crystal; system; functional; remark; result
a-SiO₂ with OH coverage of 4.1 nm⁻²; "C atom (in C16H41HfN4; bonded to 2 H, N and C; C-N 1.45 Å, C-C 1.52 Å; one of 5 alike) of reacted Hf(NEt2)4 (turned into C16H41HfN4 (with H from the slab, on O)), adsorption density 0.34 nm⁻²"; r2SCAN+rVV10; "one small patch, and a learned potential made the glass; the surface is metastable, as it has a lower form; other products may be lower"; "smallest bonded C–H distance 1.10 Å; max. C-H bond distance 1.11 Å; perpendicular height above the outermost heavy atom of the adsorbate-free substrate 3.1 Å"
bare Mo(110); "C atom (in C2H5; bonded to 2 H and C, and to 3 Mo of the surface) of reacted AlEt3 (split into C4H10Al (on Mo) and C2H5 (on Mo)), coverage 0.89 per nm²"; r2SCAN+rVV10; other products may be lower; "smallest bonded C–H distance 1.13 Å; max. C-H bond distance 1.14 Å; bond distance R(C–C) 1.52 Å; distance from C to the nearest surface Mo atom 2.31 Å; maximum C–Mo bond distance to the substrate 2.40 Å; perpendicular height above the outermost heavy atom of the adsorbate-free substrate 1.7 Å"
a-Al₂O₃ with OH coverage of 7.2 nm⁻²; C atom (bonded to 3 H and C) of intact adsorbed RuCpEt(CO)2, adsorption density 0.90 nm⁻²; r2SCAN+rVV10; "one small patch, and a learned potential made the glass; the surface is metastable, as it has a lower form"; "smallest bonded C–H distance 1.09 Å; max. C-H bond distance 1.10 Å; bond distance R(C–C) 1.52 Å; perpendicular height above the outermost heavy atom of the adsorbate-free substrate 1.2 Å"
pristine ruthenium (0001) substrate; "C atom (bonded to 2 H, N and C; C-N 1.47 Å, C-C 1.52 Å; one of 3 alike) of intact adsorbed Hf(NEtMe)4, adsorption density 0.63 nm⁻²"; r2SCAN+rVV10; -; "smallest bonded C–H distance 1.08 Å; max. C-H bond distance 1.13 Å; perpendicular height above the outermost heavy atom of the adsorbate-free substrate 2.6 Å"
pristine iridium (111) substrate; "C atom (bonded to 3 H and Si; one of 3 alike) of intact adsorbed SiMe3Cl, adsorption density 0.98 nm⁻²"; r2SCAN+rVV10; at best metastable, as a reacted form is lower; "smallest bonded C–H distance 1.09 Å; max. C-H bond distance 1.10 Å; interatomic distance between bonded C and Si atoms 1.85 Å; perpendicular height above the outermost heavy atom of the adsorbate-free substrate 3.6 Å"
Si(111) surface with each outermost Si atom capped by one Cl atom; "C atom (in C2H6Al; bonded to 3 H and Al; one of 2 alike) of reacted AlMe3 (split into C2H6AlCl (with Cl from the slab, with no bond to the surface) and CH3 (on Si)), adsorption density 0.87 nm⁻²"; r2SCAN+rVV10; other products may be lower; "smallest bonded C–H distance 1.09 Å; max. C-H bond distance 1.10 Å; interatomic distance between bonded C and Al atoms 1.94 Å; perpendicular height above the outermost heavy atom of the adsorbate-free substrate 3.0 Å"
a-HfO₂ with OH coverage of 6.7 nm⁻²; "C atom (bonded to 2 H, C and Ga; one of 3 alike) of intact adsorbed GaEt3, adsorption density 0.84 nm⁻²"; r2SCAN+rVV10; one small patch, and a learned potential made the glass; "smallest bonded C–H distance 1.09 Å; max. C-H bond distance 1.10 Å; bond distance R(C–C) 1.53 Å; interatomic distance between bonded C and Ga atoms 2.00 Å; perpendicular height above the outermost heavy atom of the adsorbate-free substrate -0.4 Å"
a-InGaZnO₄ with OH coverage of 6.9 nm⁻²; "C atom (bonded to 3 H and N; C-N 1.47 Å; one of 5 alike) of intact adsorbed ZrCp(NMe2)3, adsorption density 0.86 nm⁻²"; r2SCAN+rVV10; "one small patch, and a learned potential made the glass; the surface is metastable, as it has a lower form; at best metastable, as a reacted form is lower"; "smallest bonded C–H distance 1.09 Å; max. C-H bond distance 1.10 Å; perpendicular height above the outermost heavy atom of the adsorbate-free substrate 0.7 Å"
amorphous Si₃N₄ with NH₂ and NH surface densities of 4.3 and 4.3 nm⁻², respectively; "C atom (in C6H18HfN3; bonded to 3 H and N; one of 6 alike) of the adsorbed product of the step N-H* + Hf(NMe2)4 → N-Hf(NMe2)3* + HNMe2, adsorption density 0.86 nm⁻²"; r2SCAN+rVV10; "one small patch, and a learned potential made the glass; the surface is metastable, as it has a lower form; the product may have lower forms"; "smallest bonded C–H distance 1.09 Å; max. C-H bond distance 1.10 Å; interatomic distance between bonded C and N atoms 1.45 Å; perpendicular height above the outermost heavy atom of the adsorbate-free substrate 3.2 Å"
bare C54-phase TiSi₂(001); C atom (bonded to 3 H and Al, and to Ti of the surface) of intact adsorbed AlMe2Cl, adsorption density 0.64 nm⁻²; r2SCAN+rVV10; "the thin slab distorts; the surface is metastable, as it has a lower form; at best metastable, as a reacted form is lower"; "smallest bonded C–H distance 1.09 Å; max. C-H bond distance 1.11 Å; interatomic distance between bonded C and Al atoms 2.03 Å; interatomic distance of the C-Ti bond (adsorbate to substrate) 2.48 Å; perpendicular height above the outermost heavy atom of the adsorbate-free substrate 2.5 Å"